When a neutral F vacancy in CuF3 [Im-3] (32-atom cell, F-rich) is calculated with HSE06 (remark: doubtful: it includes the strain energy of another functional's geometry), the formation enthalpy is -0.1 eV.

We ran r2SCAN on Cd$_{\mathrm{Li}}$ in LiKSO$_4$ [P31c] (1 in every 6 substituted) and found that its calculated maximum bandgap in the neighbourhood of the Fermi energy is 2.733 eV and its calculated electronic gap between occupied and empty levels is 1.167 eV.

We ran LDA on W$_2$Ir$_2$ZrHf [Imm2] and found that its formation energy is -0.5 eV per atom.

When Pt$_7$Co$_2$ [Fmmm] is calculated with r²SCAN-L, the net magnetization is 0.7 μB per atom.